Within DFT (r2SCAN), MgPd2Al3 (P6/mmm) is found to have a states at the Fermi level of 0.26 per eV per atom.
FeAuTe₄ (C2/m) was studied in r2SCAN+rVV10, where its states at the Fermi level equals 0.48 per eV per atom.
Within DFT (r2SCAN), Pt2TlSn (Pmmn) is found to have a states at the Fermi level of 0.36 per eV per atom.
Ba₈AgN₂ (C2/m) was studied in r2SCAN+rVV10, where its states at the Fermi level equals 0.62 per eV per atom.
ordered CuTe₀.₅Se₀.₂₅S₀.₂₅ (I4̄2m) was studied in DFT (r2SCAN), where its states at the Fermi level equals 0.62 per eV per atom.
Ga₂Al (Cmmm) was studied in DFT (r2SCAN), where its states at the Fermi level equals 0.36 per eV per atom.
Ti₄V₄Mo₃ (C2/m) was studied in DFT (r2SCAN), where its states at the Fermi level equals 1.07 per eV per atom.
ThIr3B2 (P6/mmm) was studied in DFT (r2SCAN), where its states at the Fermi level equals 0.31 per eV per atom.
VRuP2 (Pmc21) was studied in DFT (r2SCAN), where its states at the Fermi level equals 0.44 per eV per atom.
Within DFT (r2SCAN), TiPd8Cu2 (C2/m) is found to have a states at the Fermi level of 0.48 per eV per atom.
Sr2Au3In5 (Cmc21) was studied in DFT (r2SCAN), where its states at the Fermi level equals 0.39 per eV per atom.
CaNi (Cmcm) was studied in DFT (r2SCAN), where its states at the Fermi level equals 0.50 per eV per atom.
AuSn5P4 (I4/mmm) was studied in DFT (r2SCAN), where its states at the Fermi level equals 0.39 per eV per atom.
Ti₃PSe₃ (I4₁32) was studied in DFT (r2SCAN), where its states at the Fermi level equals 0.27 per eV per atom.
Li2ScPaSe4 (P2/m) was studied in DFT (r2SCAN), where its states at the Fermi level equals 0.37 per eV per atom.
BaCu2GaGe (P4/nmm) was studied in DFT (r2SCAN), where its states at the Fermi level equals 0.53 per eV per atom.
CrPd12Bi3 (P4/mmm) was studied in DFT (r2SCAN), where its states at the Fermi level equals 0.36 per eV per atom.
Within DFT (r2SCAN), LaAu₉Sn₂ (R3̄m) is found to have a states at the Fermi level of 0.42 per eV per atom.
AgMg2GeSe4 (I-42m) was studied in r2SCAN+rVV10, where its states at the Fermi level equals 0.34 per eV per atom.
Pt₂CuAu₆ (C2/m) was studied in DFT (r2SCAN), where its states at the Fermi level equals 0.35 per eV per atom.
Within DFT (r2SCAN), Pt₂InSb (P6̄m2) is found to have a states at the Fermi level of 0.36 per eV per atom.
Within DFT (r2SCAN), Sc₄Mg₃Bi (C2/m) is found to have a states at the Fermi level of 0.78 per eV per atom.
Within DFT (r2SCAN), ZrIrPdGa (F-43m) is found to have a states at the Fermi level of 0.50 per eV per atom.
Fr₂CrBr₄ (I4/mmm) was studied in r2SCAN+U+rVV10, where its states at the Fermi level equals 0.10 per eV per atom.